1. TaNb2N3 in Cm, (010) surface, 4.4 Å film: PET-OMAD-S (machine-learned potential) surface energy 2.93 J m⁻²
2. Co2GeSi in P21, (001) surface, 9.0 Å film: DFT-PBEsol surface energy 2.22 J m⁻²
3. PtNiSi₂ in Pmc2₁, #26, (010) surface, 11.6 Å thick: MACE-MPA-0 (machine-learned potential) surface energy 1.78 J m⁻²
4. ordered In₀.₆Ga₀.₄As in Imm2, #44, (100) surface, 4.2 Å thick: DFT-r2SCAN surface energy 0.49 J m⁻²
5. Fe2Si in I4/mmm, (001) surface, 4.4 Å film: DFT-PBEsol surface energy 3.14 J m⁻²
6. Rb₂PdTe₂ in Immm, #71, (100) surface, 8.0 Å thick: DFT (LDA) surface energy 0.66 J m⁻²
7. CoNiSi₂ in Pmc2₁, #26, (010) surface, 17.5 Å thick: DFT-r2SCAN (remark: doubtful: it includes the strain energy of another functional's geometry) surface energy 3.20 J m⁻²
8. RuIr in R3̄m, #166, (112̄0) surface, 5.4 Å thick: DFT-PBEsol surface energy 3.39 J m⁻²
9. α-PbO2-type tin(IV) oxide, (100) surface, 4.7 Å thick: DFT-PBE (remark: doubtful: it includes the strain energy of another functional's geometry) surface energy 1.64 J m⁻²
10. cubic cadmium monosulfide in F4̄3m, #216, (110) surface, 8.3 Å thick: Stillinger-Weber (force field) surface energy 0.92 J m⁻²
11. KAgSb₂S₄ in C2, #5, (100) surface, 17.1 Å thick: DFT-PBEsol surface energy 0.04 J m⁻²
12. ordered SrZr₀.₅Ti₀.₅O₃ in I4/m, #87, (100) surface, 8.5 Å thick: rigid-ion Morse (force field) surface energy 1.72 J m⁻²